Computed values

Formula  Space group  Case  Functional  Remark  Result  experiment
MgTlAs  P4/nmm  on the lattice of MgTlSb  MVS  doubtful: the gap is so narrow that the bands may be crossed or inverted  calculated minimum direct band gap 0.047 eV  -
Mg6HfO8  Fm-3m  -  PET-OMat-S (machine-learned potential)  -  longitudinal wave speed cL in a polycrystal 7.188 km s⁻¹; vt (polycrystal) 4.290 km s⁻¹; Debye temperature derived from elastic moduli 639.5 K  -
Pb7ZnTe8  Pmmm  -  GFN1-xTB (tight binding)  without LO-TO splitting  highest-frequency Γ mode without LO–TO splitting 163 1/cm  -
La2CdCuSi2  P-6m2  -  r²SCAN  -  mean atomic volume 23.4 A^3/atom  -
Mn3Co4Si  I4/mmm  -  r2SCAN+rVV10  -  near-Fermi-level density of states (DOS, window half-width ≈ 0.2 eV) 0.507 states/eV per atom; degree of spin polarisation around EF 95.73 %; maximum local spin moment 3.161 μB  -
RhCu3  P-6m2  -  r²SCAN  -  phonon contribution to the basal-plane electrical resistivity at 300 K 7.705 μΩ-cm; 300 K lattice-scattering resistivity along c 10.04 μΩ-cm; λep 0.373; mean free path le of conduction electrons at 300 K 10.47 nm  -
VCr2  Fd-3m  -  WC  without LO-TO splitting  highest-frequency Γ mode without LO–TO splitting 478 1/cm  -
SrPd2In5  C2/m  on the lattice of SrCu2In5  MACE-MPA-0 (machine-learned potential)  -  minimum optical phonon frequency ω_min at the Γ point (imaginary modes negative) 50.24 1/cm  -
InGa3Sb2As2  Pm  -  MACE-MPA-0+D3(BJ) (machine-learned potential)  -  longitudinal wave speed cL in a polycrystal 4.031 km s⁻¹; vt (polycrystal) 2.177 km s⁻¹; Debye temperature derived from elastic moduli 240.6 K  -
calcium hexafluorotitanate  Fm-3m  -  r2SCAN+D3(BJ)  -  formation enthalpy -3.91 eV/atom  -
Ta5V  P4/mmm  -3% uniaxial strain along [110]  r²SCAN  without LO-TO splitting  highest-frequency Γ mode without LO–TO splitting 218 1/cm  -
Ag2GaBSSe3  P1  -  r2SCAN+D3(BJ)-ATM  doubtful: it includes the strain energy of another functional's geometry  ΔH_mix relative to Ag2B2SSe3 (C2) and Ag2Ga2SSe3 (C2) 0.442 meV per atom  -
B7NAs6  I-4m2  -  r²SCAN  -  density ρ 5.119 g/cm^3; average nearest-neighbor distance 1.999 Å; lattice constant a 3.288 Å; c lattice constant 32.36 Å; mean bond length between the As site and its 4 nearest neighbours 2.040 Å  -
ZnSnS3  R-3  -  LDA  -  formation enthalpy -0.56 eV/atom  -
scandium(III) selenide  C2/c  -  GW (G₀W₀@r2SCAN)  -  calculated minimum direct band gap 1.976 eV  Sc2Se3 (Fddd): band gap 2.13 eV
Ta2CoAl3  R-3m  at 2.5 GPa  r²SCAN  -  near-Fermi-level density of states (DOS, window half-width ≈ 0.2 eV) 0.741 states/eV per atom; direction-averaged Drude plasma frequency 3.428 eV; ħω_p,ab 3.328 eV; directionally averaged resistivity–mean free path product 14.01 10⁻¹⁶ Ω m²; ρλ figure of merit for basal-plane transport 14.86 10⁻¹⁶ Ω m²; ρλ along the c-axis 12.57 10⁻¹⁶ Ω m²  -
V2Pd  C2/m  -  GGA-PBEsol  -  mean atomic volume 13.5 A^3/atom  -
3R graphite (carbon)  -  -  LDA  doubtful: it relaxed to a cell whose proportions differ from the given one's by over 8%; without LO-TO splitting  highest-frequency Γ mode without LO–TO splitting 1619 1/cm  C (diamond, Fd-3m): highest zone-centre phonon 1332 cm⁻¹ (single crystal, Raman)
InGa2AlSb4  P-42m  +2% biaxial strain in the (001) plane  optB88-vdW  without LO-TO splitting  highest-frequency Γ mode without LO–TO splitting 280 1/cm  -
PdPtAuCu2  Cm  -  LDA  -  mean atomic volume 13.6 A^3/atom  -
BaMgAu2Ga  I-4m2  -  AM05  -  formation enthalpy -0.55 eV/atom  -
vacancy-ordered double perovskite cesium tin(IV) bromide  Fm-3m  -  r²SCAN  -  mean atomic volume 36.7 A^3/atom  -
Ga2Al3As5  Cm  -  HSE  -  shortest Al nearest-neighbour distance 2.458 Å; longest Al–X distance (X = first-shell neighbor) 2.462 Å  -
TiTaIr2  Pm  -  SevenNet-l3i5 (machine-learned potential)  doubtful  compression modulus 213 GPa  -
Ag2TlBiI4Br2  P1  -  GGA-PBEsol  doubtful  hole effective mass mh* harmonically averaged over directions 1.157 mₑ  -
1T-chromium diselenide  -  -  LDA  -  near-Fermi-level density of states (DOS, window half-width ≈ 0.2 eV) 0.637 states/eV per atom; mean Fermi speed 3.348 10⁵ m/s; degree of spin polarisation around EF 67.49 %; maximum local spin moment 2.253 μB  -
L12 Pt3Ga  Pm-3m  -  r²SCAN  -  density ρ 18.22 g/cm^3; average nearest-neighbor distance 2.763 Å; lattice constant a 3.908 Å; mean bond length between the Ga site and its 12 nearest neighbours 2.763 Å  a = 3.892 Å (γ', AuCu3 type)
IrPt4  I4/m  +2% uniaxial strain along [110], other dimensions held  GGA-PBEsol  -  minimum optical phonon frequency ω_min at the Γ point (imaginary modes negative) 93.68 1/cm  -
LiCu2PSe4  I-42m  -  GGA-PBEsol  -  effective mass of electrons 0.15 mₑ  -
Gd2ScInO  P4/mmm  -  GGA-PBEsol  not the ground state  minimum optical phonon frequency ω_min at the Γ point (imaginary modes negative) 94.17 1/cm  -
Y2PtCuAl4  Amm2  -  r²SCAN  -  near-Fermi-level density of states (DOS, window half-width ≈ 0.2 eV) 0.246 states/eV per atom  -
silver cadmium iodide  I-42m  +2.4% biaxial strain in the (100) plane  HSE  -  minimum optical phonon frequency ω_min at the Γ point (imaginary modes negative) 28.59 1/cm  -